Simulation summary

## HfVGe₂ in Imm2
HSE03 results
remark: doubtful: it relaxed to a cell whose proportions differ from the given one's by over 8%
electronic density of states near the Fermi level (within about 0.2 eV): 0.632 states/eV per atom
mean carrier speed at the Fermi energy: 2.666 10⁵ m/s

## P2Te in P21/m, on the lattice of P2Se
r2SCAN+rVV10 results
electronic density of states near the Fermi level (within about 0.2 eV): 0.235 states/eV per atom

## Zr₂SSe₂Te in Pm, [001] axis strained uniaxially by +1.6%
rVV10 results
electronic density of states near the Fermi level (within about 0.2 eV): 0.123 states/eV per atom
strain energy: 1.908 meV atom⁻¹
stress along the uniaxial loading direction (positive for tension): 1.391 GPa

## ZrV₂B₆ in P6/mmm
GGA-PBEsol results
electronic density of states near the Fermi level (within about 0.2 eV): 0.378 states/eV per atom
Hill shear modulus: 232.5 GPa
polycrystalline Young's modulus (Hill): 543.7 GPa
elastic constant C11: 642.9 GPa
elastic constant C12: 91.59 GPa
elastic constant C13: 142.8 GPa

## CaTi₂Ir₂ in I4/mmm, at 7.5 GPa
GGA-PBEsol results
electronic density of states near the Fermi level (within about 0.2 eV): 0.778 states/eV per atom

## CdYAuGa in F4̄3m
GGA-PBEsol results
remark: doubtful
electronic density of states near the Fermi level (within about 0.2 eV): 0.359 states/eV per atom
mean carrier speed at the Fermi energy: 8.100 10⁵ m/s

## SbRh₃ in Pm3̄m, at the lattice parameters of VRh₃
SCAN results
electronic density of states near the Fermi level (within about 0.2 eV): 0.392 states/eV per atom
mean carrier speed at the Fermi energy: 4.270 10⁵ m/s

## Ta₅Mo in C2/m, at the lattice parameters of V₅Mo
HISS results
remark: doubtful: it relaxed to a cell whose proportions differ from the given one's by over 8%
electronic density of states near the Fermi level (within about 0.2 eV): 0.598 states/eV per atom

## AuCd₅ in P6̄2m
HISS+SOC results
electronic density of states near the Fermi level (within about 0.2 eV): 0.166 states/eV per atom

## Mg₂LaZn₃ in P6/mmm
HSE results
electronic density of states near the Fermi level (within about 0.2 eV): 0.359 states/eV per atom

## CaPtLi2 in P4/mmm, on the lattice of CaPtAu2
optPBE-vdW results
electronic density of states near the Fermi level (within about 0.2 eV): 0.350 states/eV per atom
intraband plasma frequency ω_p (isotropic average): 4.402 eV
unscreened plasma energy in the basal plane: 3.748 eV
c-axis Drude plasma frequency: 5.480 eV
ρ_0λ averaged over transport directions: 16.75 10⁻¹⁶ Ω m²
(ρλ)_ab: 24.47 10⁻¹⁶ Ω m²

## AgCu2SbTe4 in I-42m, +1.5% biaxial strain in the (110) plane
r²SCAN results
electronic density of states near the Fermi level (within about 0.2 eV): 0.197 states/eV per atom
strain energy: 3.459 meV atom⁻¹
average in-plane stress (σ_xx + σ_yy)/2 (tensile > 0): 1.220 GPa

## MoTi₃CN in Amm2
r²SCAN results
electronic density of states near the Fermi level (within about 0.2 eV): 0.533 states/eV per atom

## Si₅C in I4̄m2, at 10 GPa
GGA-PBEsol results
electronic density of states near the Fermi level (within about 0.2 eV): 0.087 states/eV per atom

## TaCuGe in P6₃/mmc
GGA-PBEsol results
electronic density of states near the Fermi level (within about 0.2 eV): 0.681 states/eV per atom
elastic constant C11: 204.5 GPa
elastic constant C12: 207.5 GPa
elastic constant C13: 154.9 GPa
elastic constant C33: 246.1 GPa
elastic constant C44: 95.46 GPa

## RuPdZnGa in Pmmm
DFT-LDA results
electronic density of states near the Fermi level (within about 0.2 eV): 0.391 states/eV per atom
mean carrier speed at the Fermi energy: 5.001 10⁵ m/s

## Hf₃Ru₂Au in P4/mmm
WC results
electronic density of states near the Fermi level (within about 0.2 eV): 0.518 states/eV per atom

## WRu₃Al₂ in P4/mmm, +2% (100) biaxial strain
GGA-PBEsol results
electronic density of states near the Fermi level (within about 0.2 eV): 0.554 states/eV per atom
average in-plane stress (σ_xx + σ_yy)/2 (tensile > 0): 7.475 GPa

## Sr2AgAuPd2Si4 in C222
rev-vdW-DF2 results
electronic density of states near the Fermi level (within about 0.2 eV): 0.420 states/eV per atom

## HfNbZn₆ in P4/mmm
HSE results
electronic density of states near the Fermi level (within about 0.2 eV): 0.392 states/eV per atom

## PdSbAs in Pmn2₁
HSE12 results
electronic density of states near the Fermi level (within about 0.2 eV): 0.273 states/eV per atom

## Mg₃Sc₄Ir in P4/mmm
BEEF-vdW results
electronic density of states near the Fermi level (within about 0.2 eV): 0.921 states/eV per atom
spin polarization near the Fermi level: 14.14 %

## TaNbAg₃ in Cmcm
GGA-PBEsol results
remark: doubtful
electronic density of states near the Fermi level (within about 0.2 eV): 0.844 states/eV per atom

## CaCu2Ag2 in I4/mmm
MS2 results
electronic density of states near the Fermi level (within about 0.2 eV): 0.371 states/eV per atom

## Ti4Cu in I4/mmm
r²SCAN results
electronic density of states near the Fermi level (within about 0.2 eV): 1.095 states/eV per atom
intraband plasma frequency ω_p (isotropic average): 2.950 eV
unscreened plasma energy in the basal plane: 3.035 eV
c-axis Drude plasma frequency: 2.773 eV
ρ_0λ averaged over transport directions: 13.29 10⁻¹⁶ Ω m²
(ρλ)_ab: 12.84 10⁻¹⁶ Ω m²

## MnPd₂PtO₆ in Cmmm, (001) in-plane biaxial strain of +1.5%, no out-of-plane cell relaxation
r²SCAN results
electronic density of states near the Fermi level (within about 0.2 eV): 0.383 states/eV per atom
spin polarization near the Fermi level: -13.15 %
maximum local spin moment: 4.144 μ_B
strain energy: 6.869 meV atom⁻¹
average in-plane stress (σ_xx + σ_yy)/2 (tensile > 0): 6.355 GPa

## Y3LuCo4 in Cm, at 2.5 GPa
optB88-vdW results
electronic density of states near the Fermi level (within about 0.2 eV): 0.981 states/eV per atom

## NaZr₂BiTe₂ in R3̄m
GGA-PBEsol results
electronic density of states near the Fermi level (within about 0.2 eV): 0.405 states/eV per atom

## CrAl in Pm3̄m
GGA-PBEsol results
remark: not the ground state
electronic density of states near the Fermi level (within about 0.2 eV): 0.529 states/eV per atom
mean carrier speed at the Fermi energy: 3.773 10⁵ m/s
spin polarization near the Fermi level: -22.63 %
maximum local spin moment: 2.295 μ_B

## TaWTi₂C₄ in P3m1
r²SCAN results
electronic density of states near the Fermi level (within about 0.2 eV): 0.491 states/eV per atom

## Ga₂Al₂N₃Sb in P3m1, at 5 GPa
r2SCAN-L results
electronic density of states near the Fermi level (within about 0.2 eV): 0.137 states/eV per atom

## Pt₅Au in P4/mmm
MS1 results
electronic density of states near the Fermi level (within about 0.2 eV): 1.341 states/eV per atom